{"formula": "ordered Cs0.5Rb1.5CdSn", "sg": "Pm", "case": "neutral antisite Cs on the Rb sublattice (Cs_Rb) (site 1 of 3), relative to the pure elements, supercell of 32 atoms", "xc": "MACE-MPA-0 (machine-learned potential)", "defect formation energy [eV]": 0.0}
{"formula": "thallium bromide", "sg": "Cmcm", "case": "neutral missing Tl atom (V_Tl), 24-atom cell, Br-rich growth conditions", "xc": "r2SCAN+rVV10", "defect formation energy [eV]": 0.2}
{"formula": "Mn4GaGe3", "sg": "R3", "case": "neutral Ge-on-Ga antisite, 32-atom cell, from the pure elements", "xc": "GGA-PBEsol", "defect formation energy [eV]": -0.2}
{"formula": "GdAu2Si2", "sg": "P4/nmm", "case": "neutral antisite Si on the Au sublattice (Si_Au) (4-fold site), relative to the pure elements, supercell of 30 atoms", "xc": "PET-OMat-S (machine-learned potential)", "defect formation energy [eV]": 1.2}
{"formula": "InGa7P7As", "sg": "Cm", "case": "neutral As-on-P antisite (site 3 of 4), 32-atom cell, from the pure elements", "xc": "GGA-PBEsol", "defect formation energy [eV]": 0.2}
{"formula": "Cd2P2O7", "sg": "P-1", "case": "neutral O vacancy (site 1 of 7), 44-atom cell, from the pure elements", "xc": "r²SCAN", "defect formation energy [eV]": 4.3}
{"formula": "Sr2Pt3Sn", "sg": "R-3m", "case": "neutral missing Sr atom (V_Sr), relative to the pure elements, supercell of 24 atoms", "xc": "MACE-MPA-0 (machine-learned potential)", "defect formation energy [eV]": 1.1}
{"formula": "LaRhAl11", "sg": "P-1", "case": "neutral Al vacancy (next to 10 Al), 26-atom cell, from the pure elements", "xc": "MS1", "remark": "doubtful: it includes the strain energy of another functional's geometry", "defect formation energy [eV]": 0.0}
{"formula": "LaYGeSe", "sg": "R3m", "case": "neutral missing Se atom (V_Se), relative to the pure elements, supercell of 28 atoms", "xc": "PET-OMat-S (machine-learned potential)", "defect formation energy [eV]": 4.2}
{"formula": "IrPt7", "sg": "Fm-3m", "case": "neutral H interstitial, 32-atom cell, Ir-rich", "xc": "r2SCAN+SOC", "remark": "doubtful: it includes the strain energy of another functional's geometry", "defect formation energy [eV]": 0.7}
{"formula": "Hf3Zr2CN4", "sg": "R3m", "case": "neutral missing N atom (V_N) (site 2 of 4), relative to the pure elements, supercell of 30 atoms", "xc": "PET-OMAD-S (machine-learned potential)", "defect formation energy [eV]": 3.4}
{"formula": "Fe6AlGe", "sg": "P-6m2", "case": "neutral Fe vacancy (site 2 of 2), 24-atom cell, from the pure elements", "xc": "r²SCAN", "defect formation energy [eV]": 1.3}